First-principles data

SrH (P-3m1) | GGA-PBEsol | phonon-limited resistivity along the most conductive direction at 300 K: 41.83 micro-ohm cm | maximum-to-minimum directional resistivity ratio: 2.59 | Ziman resistivity ρe-ph at T = 77 K: 9.77 micro-ohm cm | temperature coefficient of the phonon-limited resistivity at 300 K: 0.42 % per K | electron momentum relaxation time at 300 K (Drude model): 23.9 fs | PBEsol plasma energy: 1.97 eV
SrAl2H2 (P-3m1) | GGA-PBEsol | phonon-limited resistivity along the most conductive direction at 300 K: 24.94 micro-ohm cm | maximum-to-minimum directional resistivity ratio: 1.09 | Ziman resistivity ρe-ph at T = 77 K: 3.33 micro-ohm cm | temperature coefficient of the phonon-limited resistivity at 300 K: 0.399 % per K | electron momentum relaxation time at 300 K (Drude model): 63.0 fs | PBEsol plasma energy: 1.74 eV
Ti2CS (P63/mmc) | GGA-PBEsol | phonon-limited resistivity along the most conductive direction at 300 K: 14.10 micro-ohm cm | maximum-to-minimum directional resistivity ratio: 1.18 | Ziman resistivity ρe-ph at T = 77 K: 0.67 micro-ohm cm | temperature coefficient of the phonon-limited resistivity at 300 K: 0.48 % per K | electron momentum relaxation time at 300 K (Drude model): 42.2 fs | PBEsol plasma energy: 2.79 eV
CdHgPtCs2 (No. 71) | GGA-PBEsol | phonon-limited resistivity along the most conductive direction at 300 K: 17.60 micro-ohm cm | maximum-to-minimum directional resistivity ratio: 3.63 | Ziman resistivity ρe-ph at T = 77 K: 5.58 micro-ohm cm | temperature coefficient of the phonon-limited resistivity at 300 K: 0.34 % per K | electron momentum relaxation time at 300 K (Drude model): 11.9 fs | PBEsol plasma energy: 4.20 eV
TaSrN2 (No. 194) | GGA-PBEsol | phonon-limited resistivity along the most conductive direction at 300 K: 35.05 micro-ohm cm | maximum-to-minimum directional resistivity ratio: 1.40 | Ziman resistivity ρe-ph at T = 77 K: 5.12 micro-ohm cm | temperature coefficient of the phonon-limited resistivity at 300 K: 0.42 % per K | electron momentum relaxation time at 300 K (Drude model): 4.9 fs | PBEsol plasma energy: 5.09 eV
BaRuIrAs2 (I-4m2) | GGA-PBEsol | phonon-limited resistivity along the most conductive direction at 300 K: 40.45 micro-ohm cm | maximum-to-minimum directional resistivity ratio: 1.64 | Ziman resistivity ρe-ph at T = 77 K: 8.76 micro-ohm cm | temperature coefficient of the phonon-limited resistivity at 300 K: 0.35 % per K | electron momentum relaxation time at 300 K (Drude model): 9.2 fs | PBEsol plasma energy: 3.38 eV
AlRu2Si (No. 225) | GGA-PBEsol | phonon-limited resistivity along the most conductive direction at 300 K: 6.74 micro-ohm cm | maximum-to-minimum directional resistivity ratio: 1.00 | electrical resistivity of a square nanowire 8 nm wide at 300 K: 15.7 micro-ohm cm
Sn3ZnBa (No. 107) | GGA-PBEsol | phonon-limited resistivity along the most conductive direction at 300 K: 13.89 micro-ohm cm | maximum-to-minimum directional resistivity ratio: 7.55 | Ziman resistivity ρe-ph at T = 77 K: 4.32 micro-ohm cm | temperature coefficient of the phonon-limited resistivity at 300 K: 0.34 % per K | electron momentum relaxation time at 300 K (Drude model): 7.8 fs | PBEsol plasma energy: 5.68 eV
ZnV2C (No. 166) | GGA-PBEsol | phonon-limited resistivity along the most conductive direction at 300 K: 30.62 micro-ohm cm | maximum-to-minimum directional resistivity ratio: 1.30 | Ziman resistivity ρe-ph at T = 77 K: 3.31 micro-ohm cm | temperature coefficient of the phonon-limited resistivity at 300 K: 0.42 % per K | electron momentum relaxation time at 300 K (Drude model): 14.7 fs | PBEsol plasma energy: 3.04 eV
NbH (No. 66) | GGA-PBEsol | phonon-limited resistivity along the most conductive direction at 300 K: 8.43 micro-ohm cm | maximum-to-minimum directional resistivity ratio: 1.14 | Ziman resistivity ρe-ph at T = 77 K: 1.14 micro-ohm cm | temperature coefficient of the phonon-limited resistivity at 300 K: 0.38 % per K | electron momentum relaxation time at 300 K (Drude model): 15.9 fs | PBEsol plasma energy: 5.87 eV
TiCoIrBe (F-43m) | GGA-PBEsol | phonon-limited resistivity along the most conductive direction at 300 K: 12.52 micro-ohm cm | maximum-to-minimum directional resistivity ratio: 1.00 | Ziman resistivity ρe-ph at T = 77 K: 1.55 micro-ohm cm | temperature coefficient of the phonon-limited resistivity at 300 K: 0.40 % per K | electron momentum relaxation time at 300 K (Drude model): 133.6 fs | PBEsol plasma energy: 1.71 eV
Mg2Cu2GeSi (P4mm) | GGA-PBEsol | phonon-limited resistivity along the most conductive direction at 300 K: 6.60 micro-ohm cm | maximum-to-minimum directional resistivity ratio: 1.74 | Ziman resistivity ρe-ph at T = 77 K: 1.05 micro-ohm cm | temperature coefficient of the phonon-limited resistivity at 300 K: 0.375 % per K | electron momentum relaxation time at 300 K (Drude model): 17.2 fs | PBEsol plasma energy: 6.08 eV